Calculated properties

- Cs-Pd-Tl compound CsPd3Tl5 [P6/mmm, No. 191]: r²SCAN E_f -0.22 eV per atom
- lithium strontium aluminum antimonide (LiSrAlSb2) [P2/m, No. 10]: GGA-PBE E_f -0.66 eV per atom
- Tl3PS6 [P1, No. 1]: r²SCAN E_f -0.35 eV per atom
- Be2CrF7 [Imma]: r²SCAN+U E_f -3.29 eV per atom
- manganese iron chloride (Mn2FeCl6) [Pnnm, No. 58]: r²SCAN+U E_f -1.48 eV per atom
- BAsO3 [P21/c]: GGA-PBE E_f -1.75 eV per atom
- zirconium ruthenium boride (Zr2Ru6B) [Fm-3m, No. 225]: r²SCAN E_f -0.39 eV per atom
- Sc2OCl [P3m1, No. 156]: r²SCAN+rVV10 E_f -2.42 eV per atom
- magnesium phosphide (MgP4) [P21/c, No. 14]: GGA-PBE E_f -0.34 eV per atom
- Hf-Be-Ga compound Hf2Be3Ga [R-3m, No. 166], treated as non-magnetic: r²SCAN E_f -0.23 eV per atom
- strontium tantalum fluoride (SrTaF7) [R3m, No. 160]: PBE0 E_f -3.67 eV per atom
- AlB2AsO6 [C2, No. 5]: r²SCAN E_f -2.38 eV per atom
- LaAsS [Pnma, No. 62]: HSE E_f -1.85 eV per atom
- LaOsGe [P4/nmm]: r²SCAN E_f -0.55 eV per atom
- HfNi2IrB2 [P6222]: r²SCAN E_f -0.66 eV per atom
- NiCr2S4 [P21/m]: r²SCAN+rVV10 E_f -0.86 eV per atom
- cesium iron fluoride (CsFeF4) [P4/mbm, No. 127]: r²SCAN+rVV10 E_f -2.87 eV per atom
- SbOF [Aem2]: r²SCAN E_f -1.87 eV per atom
- cadmium manganese oxide (CdMn3O4) [R-3m, No. 166]: r²SCAN+U E_f -1.80 eV per atom
- MgMnO2(OH)2 [P21/c]: r²SCAN+rVV10 E_f -1.96 eV per atom
- strontium chromium fluoride (Sr2CrF6) [I4/mmm, No. 139]: r²SCAN+U E_f -3.61 eV per atom
- BaInO2Cl [P-6m2, No. 187]: r²SCANh E_f -1.92 eV per atom
- iron beryllium silicide (FeBe4Si) [F-43m, No. 216]: r²SCAN E_f -0.16 eV per atom
- cobalt chromium fluoride (Co3Cr2F15) [C2/c, No. 15]: r²SCAN+U E_f -2.50 eV per atom